Computed values

With PBE, we obtain for a (100)-oriented surface of Mo4Nb3 in C2/m, monoclinic (film thickness 10.1 Å) a surface formation energy of 3.07 J/m².

Calculations on a (001)-oriented surface of rutile RuO2 (film thickness 4.6 Å) with PBEsol yield a surface formation energy of 2.31 J/m².

Calculations on a (010)-oriented surface of HfTi2CN2 in Imm2, orthorhombic (film thickness 4.3 Å) with PET-OMat-S (machine-learned potential) yield a surface formation energy of 1.40 J/m².

Calculations on a (110)-oriented surface of GaLiS2 in I-42d, tetragonal (film thickness 6.0 Å) with PBE yield a surface formation energy of 0.50 J/m².

With PBE, we obtain for a (001)-oriented surface of Al2Ga in C2/m, monoclinic (film thickness 14.1 Å) a surface formation energy of 0.66 J/m².

With PBEsol, we obtain for a (110)-oriented surface of InScN2 in P4/mmm, tetragonal (film thickness 9.1 Å) a surface formation energy of 1.04 J/m².

With PET-OMAD-S (machine-learned potential), we obtain for the (100) surface of RhCuAl4 in I422 (9.1 Å film) a surface formation energy of 1.67 J/m².

Calculations on the (010) surface of GaAlAsP in Cm (11.8 Å film) with r2SCAN+D4 yield a surface formation energy of 1.00 J/m².

With PET-MAD-S 1.6 (machine-learned potential), we obtain for a (001)-oriented surface of VTa2C3 in Immm, orthorhombic (film thickness 18.3 Å) a surface formation energy of 3.61 J/m².

With MACE-MPA-0 (machine-learned potential), we obtain for a (110)-oriented surface of BSbO4 in I41/amd, tetragonal (film thickness 6.7 Å) a surface formation energy of 0.95 J/m².

With LDA, we obtain for a (010)-oriented surface of ZnCdO2 in Pmn21, orthorhombic (film thickness 6.1 Å) (remark: doubtful: it includes the strain energy of another functional's geometry) a surface formation energy of 2.31 J/m².

With SevenNet-0 (machine-learned potential), we obtain for the (11-20) surface of CdHgZn3S5 in R3m (7.8 Å film) a surface formation energy of 0.30 J/m².

With PBE, we obtain for the (11-20) surface of CoNiSi4 in R-3m (5.7 Å film) (remark: doubtful: it includes the strain energy of another functional's geometry) a surface formation energy of 1.59 J/m².

Calculations on a (100)-oriented surface of TaScB2 in Pmn21, orthorhombic (film thickness 7.8 Å) with PBEsol yield a surface formation energy of 2.90 J/m².

Calculations on the (110) surface of HfOs in Pm-3m (6.8 Å film) with PBE (remark: doubtful: it includes the strain energy of another functional's geometry) yield a surface formation energy of 2.59 J/m².

With PBEsol+D3, we obtain for a (11-20)-oriented surface of AlGaInAs3 in P3m1, trigonal (film thickness 6.2 Å) (remark: doubtful: it includes the strain energy of another functional's geometry) a surface formation energy of 0.84 J/m².